Simulation summary

compound & symmetry & case & theory & remark & M_tot(with vacancy) − M_tot(pristine) [Bohr magnetons] \\
\hline
intermetallic RhPd2 & No. 139 & V_Pd⁰ center & r²SCAN & - & -0.73 \\
praseodymium uranium nitride Pr3UN4 & No. 13 & V_N⁰ center & r2SCAN+rVV10 & 4f moments left out & 0.13 \\
NiGa2O4 & Imma & neutral Ni vacancy & r2SCAN+U & - & 2.28 \\
mercury zinc telluride Hg2ZnTe3 & No. 9 & V_Zn⁰ center & r²SCAN & - & 0.00 \\
intermetallic Li6Ba2Mg & No. 12 & V_Mg⁰ center & r2SCAN+rVV10 & - & 0.00 \\
hafnium gold nitride Hf3AuN & No. 221 & V_N⁰ center & r2SCAN+rVV10 & - & 0.00 \\
wurtzite-derived Mg2PN3 & - & V_N⁰ center & r²SCAN & - & 1 \\
hafnium nickel silicide HfNi6Si4 & No. 187 & V_Ni⁰ center & r²SCAN & - & 0.00 \\
wurtz-stannite CdAg2GeS4 & - & V_Ag⁰ center & r²SCAN & - & 0.00 \\
NbTi4Ca4NaSi5O25 & No. 1 & V_O⁰ center & r2SCAN+U & - & 0.00 \\
bismuth aluminum oxide Bi3Al5O12 & No. 230 & V_O⁰ center & PBE0 & - & 0.00 \\
wurtzite GaN & No. 186 & V_Ga⁰ center & r²SCAN & - & 3 \\